Simulation summary

compound & case & theory & remark & IR intensity per cell with the field normal to the surface [km/mol] \\
\hline
H-covered Si(001)-2×1 & band of the bend of H bonded to two Si (mixed with the bend of SiH bonded to two Si; the higher in wavenumber of 2 such; one mode per cell) at the reacting site after the step H* + H* → H2(g) (with both atoms from the first of two neighbouring top atoms that aren't dimerised (SiH-H and SiH-H); each site atom also has an outer H), 2.4 nm² cell & r2SCAN+rVV10 & not checked against measurements; the product may have lower forms & 0.7 \\
Ir(111), with a quarter layer of O in fcc hollows (2×2) & band of the wag of CH2 bonded to C and Ir (one mode per cell) at the reacting site after the step Ru(EtCp)2 → C14H17Ru* + H* (Ru(EtCp)2 dissociates at a C-H bond of an ethyl's CH3), 1.0 nm² surface cell & DFT (PBEsol) & not checked against measurements; the product may have lower forms & 0.0 \\
clean (110) surface of molybdenum & band of the symmetric C-H stretch of CH2 bonded to C and three Mo (one mode per cell) at the reacting site after the step ZnEt2 → ZnEt* + Et*, 1.1 nm² surface cell & r2SCAN+rVV10 & not checked against measurements; the product may have lower forms & 0.0 \\
hydroxyl-terminated monoclinic HfO₂(1̄11) with 2.3 terminal and 2.3 bridged OH per nm² & band of the antisymmetric Hf-O stretch of O bonded to three Hf and Ru (the higher in wavenumber of 2 such; one mode per cell) at the reacting site after the step O-H* + RuCp2 → O-Ru(C5H5)* + CpH, 1.3 nm² surface cell & rev-vdW-DF2 & not checked against measurements; the product may have lower forms; less sure, as it couples to atoms that were held & 18 \\
amorphous SiO₂ surface with 4.1 OH groups per nm² & band of the bend of OH bonded to Si (mixed with the antisymmetric Si-O stretch of OH bonded to Si; the 2nd highest in wavenumber of 3 such; one mode per cell) at the reacting site after the step (O)2Hf(NEtMe)2* + H2O → (O)2Hf(NEtMe)(OH)* + HNEtMe (earlier: Hf(NEtMe)4 binds at O-H and loses NEtMe as HNEtMe, then the grafted group loses NEtMe as HNEtMe to another O-H), 1.5 nm² surface cell & rev-vdW-DF2 & not checked against measurements; one small patch, and a learned potential made the glass; the product may have lower forms & 15 \\
amorphous InGaZnO₄ surface with 6.9 OH groups per nm² & band of the bend of OH bonded to two Zn (the higher in wavenumber of 2 such; one mode per cell) at the reacting site after the step O-MoO2Cl* + H2O → O-MoO2(OH)* + HCl (earlier: MoO2Cl2 binds at O-H and loses Cl as HCl), 1.2 nm² surface cell & r2SCAN+rVV10 & not checked against measurements; one small patch, and a learned potential made the glass; the product may have lower forms & 3.8 \\
hydroxyl-covered (0001) face of alpha-Al₂O₃ with 15.3 bridged OH groups/nm² & band of the O-H stretch of weakly hydrogen-bonded OH bonded to two Al (the highest in wavenumber of 3 such; 2 modes per cell) at the reacting site after the step Ru(dmbd)(CO)3 → Ru(dmbd)(CO)2* + CO (dmbd = 2,3-dimethylbutadiene), 1.4 nm² surface cell & DFT (PBEsol) & not checked against measurements; the product may have lower forms & 67 \\
NH₂/NH-terminated β-Si₃N₄(0001) (6.0 NH₂ nm⁻², 6.0 NH nm⁻²) & band of the bend of NH bonded to two Si (mixed with the wag of CH2 bonded to C and Si; one mode per cell) at the reacting site after the step N-H* + Si(nPr)(OMe)3 → N-Si(nPr)(OMe)2* + MeOH, 1.5 nm² surface cell & r2SCAN+rVV10 & not checked against measurements; the product may have lower forms & 71 \\
bare Ru(0001) & band of the rock of CH3 bonded to three Ru (the lower in wavenumber of 2 such; one mode per cell) at the reacting site after the step InMe3 → InMe2* + Me*, 1.0 nm² cell & DFT (PBEsol) & not checked against measurements; the product may have lower forms & 0.0 \\
hydroxylated MgO(111), with 13.1 bridging OH per nm² & band of the umbrella of CH3 bonded to N (6 modes per cell) at the reacting site after the step O-H* + Hf(NMe2)4 → O-Hf(NMe2)3* + HNMe2, 0.9 nm² cell & DFT (PBEsol) & not checked against measurements; the product may have lower forms & 0.9 \\